YMo<sub>2</sub>N<sub>3</sub> (space group I-4m2, #119)
functional: r2SCAN meta-GGA
volume: 13.2 Å³ per atom

CuIr2O5 (space group Pc)
functional: r2SCAN meta-GGA
formation energy: -0.87 eV per atom

BaLa<sub>2</sub>MnO<sub>6</sub> (space group Immm, #71)
functional: r²SCAN+U
magnetic moment: 0.00 μB per atom

Ba4Au2BiSb (space group P4/mmm), (101) surface
functional: r²SCAN+rVV10
surface energy: 0.56 J/m²

Cr<sub>3</sub>Ni<sub>3</sub>C (space group Fd-3m, #227), double counting: fixed, bands: pbesol, kelvin: 600
functional: PBEsol+DMFT at 600 K with a fixed double counting, paramagnetic
paramagnet's gap by DMFT: 0.0 eV
mass enhancement by DMFT: 2.27
electronic heat capacity coefficient γ by DMFT, per formula unit: 74.7 mJ/(mol K²)
paramagnet's largest lasting local moment along one axis by DMFT: 1.39 μB
largest instantaneous local moment along one axis by DMFT: 2.45 μB

BiMg2Se3F (space group Pc)
functional: r²SCAN+rVV10
formation energy: -1.56 eV per atom

YScV<sub>2</sub>Ge<sub>2</sub> (space group I4mm, #107)
functional: r2SCAN meta-GGA
volume: 19.2 Å³ per atom

Sn<sub>5</sub>Te<sub>4</sub> (space group R-3m, #166)
functional: r²SCAN+rVV10
volume: 34.5 Å³ per atom